Computed values

r2SCAN + T-matrix and Boltzmann transport gives Er on Hf's site in monoclinic HfO2 (P21/c) (charge -1, no free-carrier scattering, 1e20 defects/cm³, axes a < b < c) (remark: this method missed its lab check on dopants that give free carriers; the defect's scattering is probably a little low; the host's anharmonic force constants fit less well than usual) a lattice thermal conductivity along the a axis at 300 K of 12.8 W m⁻¹ K⁻¹, a b-axis lattice thermal conductivity κ_lat at 300 K of 14.2 W m⁻¹ K⁻¹ and a lattice thermal conductivity κL along c* at 300 K of 10.9 W m⁻¹ K⁻¹.
PBEsol (partly with r2SCAN force constants) + T-matrix and Boltzmann transport gives Zn replacing Si in β-silicon nitride (neutral, 2 unpaired electrons, averaged over directions) (remark: the same calculation in r2SCAN missed its lab check; leaves out scattering by the defect's spin or reorientation; may not be converged in the phonon mesh; this method makes the pure crystal's conductivity far too high; the force constants are rough; sensitive to a small gap between the defect's levels) a lattice thermal conductivity κL (300 K, 1e17 defects/cm³) of 162 W m⁻¹ K⁻¹, a κph (T = 300 K, n_def = 1 × 10¹⁸ cm⁻³) of 156 W m⁻¹ K⁻¹, a kL (300 K, defect conc. 1e19 cm⁻³) of 119 W m⁻¹ K⁻¹ and a lattice contribution to the thermal conductivity at 300 K with 1 × 10²⁰ defects per cm³ of 53.6 W m⁻¹ K⁻¹.
HSE06 (partly with r2SCAN force constants) + T-matrix and Boltzmann transport predicts that Cr replacing Al in wurtzite aluminum nitride (charge -1, 4 unpaired electrons, no free-carrier scattering, 1e20 defects/cm³, averaged over directions) (remark: the same calculation in r2SCAN missed its lab check on dopants that give free carriers; the defect's scattering is probably a little low; leaves out scattering by the defect's spin or reorientation) has a κ_lat at 300 K with the defect modeled as a pure force-constant perturbation of 160 W m⁻¹ K⁻¹.
r2SCAN + T-matrix and Boltzmann transport gives interstitial Al in ZnInGaO4 (R3m) (ordered model, charge +3, no free-carrier scattering, 1e20 defects/cm³, averaged over directions) (remark: this method missed its lab check on dopants that give free carriers; the defect's scattering is probably a little low; the real, disordered material conducts heat much less well) a lattice thermal conductivity κL at 300 K with the defect modeled as a massless force-constant perturbation of 14.8 W m⁻¹ K⁻¹.
r2SCAN + T-matrix and Boltzmann transport predicts that oxygen vacancies in baddeleyite (zirconium dioxide) (fourfold O site, neutral, 1e20 defects/cm³, averaged over directions) (remark: this method missed its lab check; the host's anharmonic force constants fit less well than usual; a lower structure may have been missed; this charge state may not be the stable one) has a lattice thermal conductivity κL at 300 K for a boundary mean free path of 20 nm of 5.02 W m⁻¹ K⁻¹, a lattice thermal conductivity κL at 300 K for a boundary mean free path of 100 nm of 7.34 W m⁻¹ K⁻¹ and a lattice thermal conductivity κL at 300 K for a boundary mean free path of 1000 nm of 9.53 W m⁻¹ K⁻¹.
r2SCAN + T-matrix and Boltzmann transport predicts that Ga replacing C in 4H-silicon carbide (4H polytype, hexagonal (h) C site, neutral, 1 unpaired electron, 1e20 defects/cm³) (remark: this method missed its lab check; leaves out scattering by the defect's spin or reorientation; rough, as its electronic state depends on the k-points) has a phonon thermal conductivity normal to the c-axis at 300 K of 130 W m⁻¹ K⁻¹ and a c-axis lattice thermal conductivity κL at 300 K of 129 W m⁻¹ K⁻¹.
r2SCAN + T-matrix and Boltzmann transport predicts that a substitutional Sr atom in diamond cubic silicon (charge +1, 1 unpaired electron, Sr relaxed off the site, no free-carrier scattering, 1e20 defects/cm³) (remark: this method missed its lab check on dopants that give free carriers; leaves out scattering by the defect's spin or reorientation; rough, as its spin state depends on the k-points; rough, as an atom is too loosely held to be harmonic) has a κL (300 K, defect mass perturbation only) of 92.2 W m⁻¹ K⁻¹ and a κ_lat at 300 K with the defect modeled as a pure force-constant perturbation of 55.3 W m⁻¹ K⁻¹.
r2SCAN + T-matrix and Boltzmann transport predicts that V on Ga's site in β-Ga2O3 (C2/m) (octahedral Ga site, charge +2, no free-carrier scattering, averaged over directions) (remark: this method missed its lab check on dopants that give free carriers; the defect's scattering is probably a little low; the change in the bonds probably reaches beyond the atoms calculated) has a lattice thermal conductivity κL (300 K, 1e17 defects/cm³) of 18.7 W m⁻¹ K⁻¹, a κph (T = 300 K, n_def = 1 × 10¹⁸ cm⁻³) of 18.7 W m⁻¹ K⁻¹, a kL (300 K, defect conc. 1e19 cm⁻³) of 18.2 W m⁻¹ K⁻¹, a lattice contribution to the thermal conductivity at 300 K with 1 × 10²⁰ defects per cm³ of 15.1 W m⁻¹ K⁻¹ and a phononic thermal conductivity at 300 K with 1 × 10²¹ defects per cubic centimetre of 8.36 W m⁻¹ K⁻¹.
HSE06 (partly with r2SCAN force constants) + T-matrix and Boltzmann transport predicts that Fe replacing Al in alpha-aluminum oxide (R-3c) (charge +1, 2 unpaired electrons, no free-carrier scattering, 1e20 defects/cm³, averaged over directions) (remark: the same calculation in r2SCAN missed its lab check on dopants that give free carriers; the defect's scattering is probably a little low; leaves out scattering by the defect's spin or reorientation; the change in the bonds probably reaches beyond the atoms calculated) has a lattice thermal conductivity κL at 300 K for a boundary mean free path of 20 nm of 11.7 W m⁻¹ K⁻¹, a lattice thermal conductivity κL at 300 K for a boundary mean free path of 100 nm of 18.9 W m⁻¹ K⁻¹ and a lattice thermal conductivity κL at 300 K for a boundary mean free path of 1000 nm of 27.8 W m⁻¹ K⁻¹.
r2SCAN + T-matrix and Boltzmann transport gives a Mo interstitial in cubic boron arsenide (neutral) (remark: this method missed its lab check; rough, as it's largely extrapolated to long waves) a phononic thermal conductivity at 300 K with 1 × 10²¹ defects per cubic centimetre of 29.6 W m⁻¹ K⁻¹.
r2SCAN + T-matrix and Boltzmann transport predicts that an As interstitial in bromellite (beryllia) (charge +3, no free-carrier scattering, 1e20 defects/cm³, averaged over directions) (remark: this method missed its lab check on dopants that give free carriers; the defect's scattering is probably a little low) has a lattice thermal conductivity κL at 300 K with the defect modeled as a massless force-constant perturbation of 117 W m⁻¹ K⁻¹.